Simulation summary

CaSiTeO6 in #188, under uniaxial strain of +4.5% in the [0001] direction by DFT-PBEsol → lowest ω_opt(Γ) (< 0 if imaginary) 53.45 1/cm, ε∞ (isotropic average) 3.431, n∞ (orientational average) 1.852, optical anisotropy Δn (ne − no) -0.167
Pb4SSe3 in #166 by PET-OMat-S (machine-learned potential) → lowest ω_opt(Γ) (< 0 if imaginary) 26.71 1/cm
In3Ga4P6As in R3m, +1.5% biaxial strain in the (0001) plane by MACE-MPA-0+D3(BJ) (machine-learned potential) → lowest ω_opt(Γ) (< 0 if imaginary) 32.47 1/cm
strontium thorium bromide SrThBr6 in #148, +1% (0001) biaxial strain by DFT-r2SCAN → lowest ω_opt(Γ) (< 0 if imaginary) 37.15 1/cm, ε∞ (isotropic average) 3.126, n∞ (orientational average) 1.768, optical anisotropy Δn (ne − no) 0.008
lanthanum titanium gallium carbide LaTi2GaC in #123 by DFT-r2SCAN → lowest ω_opt(Γ) (< 0 if imaginary) -129.2 1/cm
lanthanum gold zinc germanide LaAu2ZnGe2 in #164 by DFT-PBEsol → lowest ω_opt(Γ) (< 0 if imaginary) 48.19 1/cm
double perovskite LiLa2NbO6, applied [001]–[010] shear of +1.5% by DFT-r2SCAN → lowest ω_opt(Γ) (< 0 if imaginary) 69.13 1/cm
zinc mercury selenide ZnHgSe2 in #156, in the CdHgSe2 lattice by DFT-r2SCAN → lowest ω_opt(Γ) (< 0 if imaginary) 23.26 1/cm
MgZn4S3Te2 in #44, ε = +2% along [100], all other strain components zero by DFT-r2SCAN → lowest ω_opt(Γ) (< 0 if imaginary) 43.16 1/cm, ε∞ (isotropic average) 5.991, n∞ (orientational average) 2.448
ZnSiO3 in #38 by rigid-ion Morse (force field) → lowest ω_opt(Γ) (< 0 if imaginary) 52.49 1/cm
Ba2Cu2CoO2Se2 in I4/mmm by PET-OMat-S (machine-learned potential) (remark: doubtful: it relaxed to a cell whose proportions differ from the given one's by over 8%) → lowest ω_opt(Γ) (< 0 if imaginary) 25.06 1/cm
scandium indium nitride Sc2InN3 in #12 by DFT-r2SCAN → lowest ω_opt(Γ) (< 0 if imaginary) 130.9 1/cm
Hf3Zn2In intermetallic in #123, under uniaxial strain of -0.5% in the [001] direction by DFT-r2SCAN → lowest ω_opt(Γ) (< 0 if imaginary) 63.97 1/cm
Al3AsSb2 in #119 by PET-OMAD-S+D3(BJ) (machine-learned potential) → lowest ω_opt(Γ) (< 0 if imaginary) 57.96 1/cm
GeSi11C2 in #160 by DFT-r2SCAN → lowest ω_opt(Γ) (< 0 if imaginary) 63.69 1/cm
PdAu2In4 in R-3m by DFT-PBEsol → lowest ω_opt(Γ) (< 0 if imaginary) 51.96 1/cm
Sr2In2PAs in #187, in the Sr2Au2PAs lattice by DFT-PBEsol → lowest ω_opt(Γ) (< 0 if imaginary) -79.78 1/cm
Hg3BeSeTe3 in #25 by PET-OMAD-S (machine-learned potential) → lowest ω_opt(Γ) (< 0 if imaginary) 16.72 1/cm
Ti2CoIn intermetallic in #216 by DFT (LDA) → lowest ω_opt(Γ) (< 0 if imaginary) 162.0 1/cm
Mg3ZnSTe3 in #160 by DFT-r2SCAN → lowest ω_opt(Γ) (< 0 if imaginary) 61.61 1/cm, ε∞ (isotropic average) 5.319, n∞ (orientational average) 2.306, optical anisotropy Δn (ne − no) -0.038
KIF6 in #148 by SevenNet-0 (machine-learned potential) (remark: doubtful) → lowest ω_opt(Γ) (< 0 if imaginary) -170.7 1/cm
VPd intermetallic in #51, under uniaxial strain of +0.75% in the [100] direction by DFT-r2SCAN → lowest ω_opt(Γ) (< 0 if imaginary) 44.56 1/cm
BiTeF in #156 by rVV10 → lowest ω_opt(Γ) (< 0 if imaginary) 78.08 1/cm
W3MoRu2 intermetallic in #65, in the Nb3MoRu2 lattice by DFT-HSE06 → lowest ω_opt(Γ) (< 0 if imaginary) -103.6 1/cm
GeSi3 in P-6m2 by DFT-HSE06 → lowest ω_opt(Γ) (< 0 if imaginary) 73.44 1/cm
yttrium scandium silver germanide YScAg2Ge2 in #156 by DFT-HSE06 → lowest ω_opt(Γ) (< 0 if imaginary) 83.98 1/cm
TiSSe in #31, in the SnSSe lattice by r2SCAN+D3(BJ) → lowest ω_opt(Γ) (< 0 if imaginary) -65.92 1/cm
Ta2Nb2CN in #156, -2% (0001) biaxial strain by DFT-PBEsol → lowest ω_opt(Γ) (< 0 if imaginary) 75.34 1/cm
LiBaN in P42/mmc by PET-MAD-S 1.6 (machine-learned potential) → lowest ω_opt(Γ) (< 0 if imaginary) 84.75 1/cm
cobalt silicide Co2Si in #194 by DFT-PBEsol → lowest ω_opt(Γ) (< 0 if imaginary) 67.99 1/cm
BN in F-43m, +3.6% uniaxial strain along [001], other dimensions held by AM05 → lowest ω_opt(Γ) (< 0 if imaginary) 990.1 1/cm
LaNbAl4 intermetallic in #216, in the ScNbAl4 lattice by DFT-r2SCAN → lowest ω_opt(Γ) (< 0 if imaginary) 132.8 1/cm